Calculated properties

Crystal & System & Theory & Remark & Result \\
\hline
amorphous Si$_3$N$_4$ surface with 4.3 NH$_2$ nm⁻² and 4.3 NH nm⁻² & reaction Mo(cht)(CO)3 → Mo(cht)(CO)2* + CO (Mo(cht)(CO)3 = tricarbonyl(cycloheptatriene)molybdenum), supercell area 1.16 nm², p$_{gas}$ = 10 Pa & transition-state theory on r2SCAN+rVV10 & this method missed its lab check on sticking probabilities; its edge-sharing tetrahedra may be unusually reactive; one patch of a glass that a learned potential made; the slab has a lower form & log10 of the site-normalised net rate (s⁻¹) at 150 °C, parallel reactions not considered -9.3; log10 of the site-normalised net rate (s⁻¹) at 250 °C, parallel reactions not considered -7.9; log10 of the site-normalised net rate (s⁻¹) at 350 °C, parallel reactions not considered -6.9; log10 of the site-normalised net rate (s⁻¹) at 450 °C, parallel reactions not considered -6.1 \\
amorphous SiO2 with 4.1 OH per nm² & reaction Ru(acac)2(CO)2 → Ru(acac)2(CO)* + CO (Ru(acac)2(CO)2 = bis(acetylacetonato)dicarbonylruthenium) at a full inhibitor layer of (dimethylamino)trimethylsilane (bound by SiMe3(NMe2) + H* → SiC3H9* + C2H7N; 2.8 per nm²), 1.45 nm² cell, gas at 10 Pa & transition-state theory on r2SCAN+rVV10 & not checked against measurements; a higher saddle may lie on the way; from a constrained structure, not a true saddle; one patch of a glass that a learned potential made; the separated products may be too high; the slab has a lower form; with estimated vibrations & log10 of the site-normalised net rate (s⁻¹) at 150 °C, parallel reactions not considered -32.5; log10 of the site-normalised net rate (s⁻¹) at 250 °C, parallel reactions not considered -27.0; log10 of the site-normalised net rate (s⁻¹) at 350 °C, parallel reactions not considered -23.3 \\
clean W(110) surface & reaction HfCp(NMe2)3 → C11H22HfN3* + H* (by C-H scission; HfCp(NMe2)3 = (cyclopentadienyl)tris(dimethylamido)hafnium) at a full inhibitor layer of butanethiol (bound by BuSH → C4H9* + S* + ½ H2; 2.7 per nm²), supercell area 1.48 nm², p$_{gas}$ = 10 Pa & transition-state theory on rev-vdW-DF2//r2SCAN+rVV10 & not checked against measurements; an unconfirmed saddle; assumes that the H is carried off; the inhibitors move aside, over an unknown barrier; with estimated vibrations & log10 of the site-normalised net rate (s⁻¹) at 150 °C, parallel reactions not considered -14.9; log10 of the site-normalised net rate (s⁻¹) at 250 °C, parallel reactions not considered -13.4; log10 of the site-normalised net rate (s⁻¹) at 350 °C, parallel reactions not considered -12.4 \\
bare Ru(0001) & reaction [C4H7O]* + Hf(NEtMe)4 → NEtMe* + [C4H7O]Hf(NEtMe)3* (Hf(NEtMe)4 = tetrakis(ethylmethylamido)hafnium) at a full inhibitor layer of butanal (bound by butanal → C4H7O* + ½ H2; 3.8 per nm²), 1.57 nm² cell, gas at 10 Pa & transition-state theory on rev-vdW-DF2//r2SCAN+rVV10 & not checked against measurements; a product has no bond to the surface, and might desorb; from a constrained structure, not a true saddle; the product can fall back, so it assumes a further step that takes 1 s; with estimated vibrations & log10 of the site-normalised net rate (s⁻¹) at 150 °C, parallel reactions not considered -23.3; log10 of the site-normalised net rate (s⁻¹) at 250 °C, parallel reactions not considered -20.6; log10 of the site-normalised net rate (s⁻¹) at 350 °C, parallel reactions not considered -20.3 \\
bare Cu(110) & reaction BuSH → SBu* + H* (by S-H scission; BuSH = butanethiol), 1.08 nm² cell, gas at 10 Pa & transition-state theory on optB88-vdW//r2SCAN+rVV10 & r2SCAN+rVV10 missed its lab check on sticking probabilities; assumes that the H is carried off & log10 of the site-normalised net rate (s⁻¹) at 150 °C, parallel reactions not considered 4.4; log10 of the site-normalised net rate (s⁻¹) at 250 °C, parallel reactions not considered 4.4; log10 of the site-normalised net rate (s⁻¹) at 350 °C, parallel reactions not considered 4.3; log10 of the site-normalised net rate (s⁻¹) at 450 °C, parallel reactions not considered 4.3 \\
bare Mo(110) & reaction Mo(NtBu)2(NMe2)2 → Mo(NtBu)2(NMe2)* + NMe2* (Mo(NtBu)2(NMe2)2 = bis(tert-butylimido)bis(dimethylamido)molybdenum) at a full inhibitor layer of bis(dimethylamino)dimethylsilane (bound by SiMe2(NMe2)2 → SiC6H17N2* + ½ H2; 2.0 per nm²), 1.54 nm² cell, gas at 10 Pa & transition-state theory on r2SCAN+rVV10 & not checked against measurements; a higher saddle may lie on the way; a product has no bond to the surface, and might desorb; an unconfirmed saddle; the inhibitors move aside, over an unknown barrier; with estimated vibrations & log10 of the site-normalised net rate (s⁻¹) at 150 °C, parallel reactions not considered -38.2; log10 of the site-normalised net rate (s⁻¹) at 250 °C, parallel reactions not considered -32.4; log10 of the site-normalised net rate (s⁻¹) at 350 °C, parallel reactions not considered -28.3 \\
clean (100)-oriented TiN surface & reaction HCOOH → CHO2* + H* (by C-H scission, on the surface's metal atoms), supercell area 1.16 nm², p$_{gas}$ = 10 Pa & transition-state theory on rev-vdW-DF2//r2SCAN+rVV10 & this method missed its lab check on sticking probabilities; assumes that the H is carried off; with estimated vibrations & log10 of the site-normalised net rate (s⁻¹) at 150 °C, parallel reactions not considered -2.2; log10 of the site-normalised net rate (s⁻¹) at 250 °C, parallel reactions not considered -1.7; log10 of the site-normalised net rate (s⁻¹) at 350 °C, parallel reactions not considered -1.5; log10 of the site-normalised net rate (s⁻¹) at 450 °C, parallel reactions not considered -1.2 \\
amorphous Al$_2$O$_3$ surface with an OH density of 7.2 nm⁻² & reaction [C4H10O3P]* + Mo(PhEt)2 → [C4H10O3P]Mo(PhEt)* + PhEt (Mo(PhEt)2 = bis(ethylbenzene)molybdenum) at a full inhibitor layer of butylphosphonic acid (bound by BuPO3H2 + OH* → PC4H10O3* + H2O; 5.4 per nm²), supercell area 1.11 nm², p$_{gas}$ = 10 Pa & transition-state theory on optB88-vdW//r2SCAN+rVV10 & not checked against measurements; crowded by its periodic images; from a constrained structure, not a true saddle; one patch of a glass that a learned potential made; the constraint may raise the top; the reference layer relaxed to a lower form; the separated products may be too high; the slab has a lower form; with estimated vibrations & log10 of the site-normalised net rate (s⁻¹) at 150 °C, parallel reactions not considered -37.0; log10 of the site-normalised net rate (s⁻¹) at 250 °C, parallel reactions not considered -30.4; log10 of the site-normalised net rate (s⁻¹) at 350 °C, parallel reactions not considered -25.9 \\
amorphous HfO$_2$ surface with an OH density of 6.7 nm⁻² & reaction O-H* + Hf(MeCp)2Me2 → O-Hf(MeCp)Me2* + MeCpH (Hf(MeCp)2Me2 = dimethylbis(methylcyclopentadienyl)hafnium) at a full inhibitor layer of butanethiol (bound by BuSH + OH* → C4H9S* + H2O; 3.3 per nm²), supercell area 1.19 nm², p$_{gas}$ = 10 Pa & transition-state theory on ωB97M-V//r2SCAN+rVV10 & not checked against measurements; a higher saddle may lie on the way; a surface atom is drawn up, over an unknown barrier; an unconfirmed saddle; one patch of a glass that a learned potential made; the separated products may be too high; with estimated vibrations & log10 of the site-normalised net rate (s⁻¹) at 150 °C, parallel reactions not considered -29.9; log10 of the site-normalised net rate (s⁻¹) at 250 °C, parallel reactions not considered -24.7; log10 of the site-normalised net rate (s⁻¹) at 350 °C, parallel reactions not considered -21.2 \\